According to ωB97M-V//ωB97X-D3(BJ), the gas-phase dissociative electron attachment e⁻ + MeOH → CH2OH + H⁻ (parent molecule: methanol) (remark: not checked against measurements) has a thermodynamic threshold energy at 0 K of 3.28 eV.

At the B2GP-PLYP-D3(BJ)//ωB97X-D3(BJ) level, the gas-phase dissociative electron attachment e⁻ + MoCpF → MoCp⁻ + F (remark: not checked against measurements) shows a thermodynamic threshold energy at 0 K of 5.68 eV.

At the B2GP-PLYP-D3(BJ)//ωB97X-D3(BJ) level, the gas-phase dissociative ionization e⁻ + SnH2(CO) → SnH(CO)⁺ + H + 2 e⁻ (remark: not checked against measurements) shows a thermodynamic threshold energy at 0 K of 9.49 eV.

At the PBE0-D3(BJ)//ωB97X-D3(BJ) level, the dissociation of an isolated AsO2Br molecule into AsOBr and O⁻ upon capture of a free electron (remark: not checked against measurements) shows a thermodynamic threshold energy at 0 K of 1.43 eV.

At the r²SCAN-D4//ωB97X-D3(BJ) level, the dissociative attachment of a free electron to PClBr2 (gas phase, products PBr2⁻ and Cl) (remark: not checked against measurements) shows a thermodynamic threshold energy at 0 K of 1.55 eV.

According to r²SCAN-D4//ωB97X-D3(BJ), the gas-phase dissociative ionization e⁻ + MoO2Cl → MoO2 + Cl⁺ + 2 e⁻ (remark: not checked against measurements) has a thermodynamic threshold energy at 0 K of 17.66 eV.

At the ωB97M-V//ωB97X-D3(BJ) level, the gas-phase dipolar dissociation e⁻ + W(CO)2(NO) → W(CO)(NO)⁻ + CO⁺ + e⁻ (remark: not checked against measurements; unsure, as CCSD(T) disagrees; spin-contaminated) shows a thermodynamic threshold energy at 0 K of 14.26 eV.

At the r²SCAN-D4//ωB97X-D3(BJ) level, the dissociation of an isolated CoClBr2 molecule into CoClBr and Br⁻ upon capture of a free electron (remark: not checked against measurements) shows a thermodynamic threshold energy at 0 K of -1.26 eV.

According to B2GP-PLYP-D3(BJ)//ωB97X-D3(BJ), the gas-phase dissociative ionization e⁻ + SiPh(OMe) → Si(OMe) + Ph⁺ + 2 e⁻ (remark: not checked against measurements) has a thermodynamic threshold energy at 0 K of 11.88 eV.

At the B2GP-PLYP-D3(BJ)//ωB97X-D3(BJ) level, the gas-phase dipolar dissociation e⁻ + HfF4(NH3) → HfF4⁻ + NH3⁺ + e⁻ (remark: not checked against measurements) shows a thermodynamic threshold energy at 0 K of 10.70 eV.

At the B2GP-PLYP-D3(BJ)//ωB97X-D3(BJ) level, the gas-phase dissociative ionization e⁻ + O2CH → CO2⁺ + H + 2 e⁻ (parent molecule: the neutral radical of the formato ligand) (remark: not checked against measurements) shows a thermodynamic threshold energy at 0 K of 13.13 eV.

At the PBE0-D3(BJ)//ωB97X-D3(BJ) level, the gas-phase dissociative ionization e⁻ + BCl2(NSi2H6) → BCl(NSi2H6) + Cl⁺ + 2 e⁻ (remark: not checked against measurements) shows a thermodynamic threshold energy at 0 K of 18.03 eV.

According to PBE0-D3(BJ)//ωB97X-D3(BJ), the gas-phase ion-pair formation e⁻ + GeCl4(NMe3) → GeCl4⁻ + NMe3⁺ + e⁻ (remark: not checked against measurements) has a thermodynamic threshold energy at 0 K of 5.82 eV.

At the ωB97M-V//ωB97X-D3(BJ) level, the gas-phase dissociative electron attachment e⁻ + AlH2(NMe3) → AlH(NMe3) + H⁻ (remark: not checked against measurements) shows a thermodynamic threshold energy at 0 K of 1.62 eV.

According to ωB97M-V//ωB97X-D3(BJ), the gas-phase dissociative ionization e⁻ + Ni(CO)(N2) → Ni(CO)⁺ + N2 + 2 e⁻ (remark: not checked against measurements; unsure, as CCSD(T) disagrees) has a thermodynamic threshold energy at 0 K of 8.13 eV.

According to r²SCAN-D4//ωB97X-D3(BJ), the gas-phase ion-pair formation e⁻ + AlH(iPr) → AlH⁻ + iPr⁺ + e⁻ (remark: not checked against measurements) has a thermodynamic threshold energy at 0 K of 8.61 eV.

According to r²SCAN-D4//ωB97X-D3(BJ), the gas-phase dissociative electron attachment e⁻ + SiH(OEt) → SiH + OEt⁻ (remark: not checked against measurements) has a thermodynamic threshold energy at 0 K of 2.89 eV.

According to CCSD(T)//ωB97X-D3(BJ), the gas-phase electron-impact dissociative ionization AlH2(SiH3) + e⁻ → SiH3⁺ + AlH2 + 2e⁻ (remark: not checked against measurements) has a thermodynamic threshold energy at 0 K of 11.07 eV.

At the r²SCAN-D4//ωB97X-D3(BJ) level, the gas-phase ion-pair formation e⁻ + Ir(Me-amd)(CO) → Ir(CO)⁺ + Me-amd⁻ + e⁻ (Me-amd: N,N'-dimethylacetamidinato) (remark: not checked against measurements) shows a thermodynamic threshold energy at 0 K of 10.65 eV.

At the r²SCAN-D4//ωB97X-D3(BJ) level, the gas-phase dissociative electron attachment e⁻ + Ir(Me-amd) → Ir⁻ + Me-amd (Me-amd: N,N'-dimethylacetamidinato) (remark: not checked against measurements) shows a thermodynamic threshold energy at 0 K of 1.43 eV.

At the CCSD(T)//ωB97X-D3(BJ) level, the gas-phase dissociative ionization e⁻ + MoCl(PMe3) → Mo(PMe3)⁺ + Cl + 2 e⁻ (remark: not checked against measurements) shows a thermodynamic threshold energy at 0 K of 9.99 eV.

At the B2GP-PLYP-D3(BJ)//ωB97X-D3(BJ) level, the gas-phase ion-pair formation e⁻ + GeF4(PH3) → GeF4⁻ + PH3⁺ + e⁻ (remark: not checked against measurements) shows a thermodynamic threshold energy at 0 K of 8.41 eV.

At the B2GP-PLYP-D3(BJ)//ωB97X-D3(BJ) level, the gas-phase electron-impact dissociative ionization W(NH2)3 + e⁻ → NH2⁺ + W(NH2)2 + 2e⁻ (remark: not checked against measurements; a ground state's spin is unsure) shows a thermodynamic threshold energy at 0 K of 15.28 eV.

According to B2GP-PLYP-D3(BJ)//ωB97X-D3(BJ), the gas-phase dissociative ionization e⁻ + Hf(MeCp)Me → HfMe + MeCp⁺ + 2 e⁻ (remark: not checked against measurements; a ground state's spin is unsure) has a thermodynamic threshold energy at 0 K of 12.30 eV.

At the ωB97M-V//ωB97X-D3(BJ) level, the gas-phase dissociative ionization e⁻ + MoCl3Br2 → MoCl3Br + Br⁺ + 2 e⁻ (remark: not checked against measurements) shows a thermodynamic threshold energy at 0 K of 12.70 eV.

At the B2GP-PLYP-D3(BJ)//ωB97X-D3(BJ) level, the dissociation of an isolated LuCl2 molecule into LuCl and Cl⁻ upon capture of a free electron (remark: not checked against measurements) shows a thermodynamic threshold energy at 0 K of 0.86 eV.

At the ωB97M-V//ωB97X-D3(BJ) level, the gas-phase dissociative electron attachment e⁻ + WPhF5 → WPhF4 + F⁻ (remark: not checked against measurements) shows a thermodynamic threshold energy at 0 K of 0.65 eV.

According to r²SCAN-D4//ωB97X-D3(BJ), the gas-phase dissociative ionization e⁻ + ZrCl4(NHMe2) → ZrCl4⁺ + HNMe2 + 2 e⁻ (remark: not checked against measurements) has a thermodynamic threshold energy at 0 K of 12.11 eV.

According to PBE0-D3(BJ)//ωB97X-D3(BJ), the gas-phase dissociative electron attachment e⁻ + HfCl4(NHMe2) → HfCl4⁻ + HNMe2 (remark: not checked against measurements) has a thermodynamic threshold energy at 0 K of -0.03 eV.

According to CCSD(T)//ωB97X-D3(BJ), the gas-phase dissociative ionization e⁻ + SbHMe → SbMe + H⁺ + 2 e⁻ (remark: not checked against measurements) has a thermodynamic threshold energy at 0 K of 16.18 eV.

According to r²SCAN-D4//ωB97X-D3(BJ), the gas-phase dissociative electron attachment e⁻ + InMe(AsH3) → In(AsH3)⁻ + CH3 (remark: not checked against measurements) has a thermodynamic threshold energy at 0 K of 1.44 eV.

According to PBE0-D3(BJ)//ωB97X-D3(BJ), the gas-phase dissociative ionization e⁻ + TeO2Cl → TeO2⁺ + Cl + 2 e⁻ (remark: not checked against measurements) has a thermodynamic threshold energy at 0 K of 12.06 eV.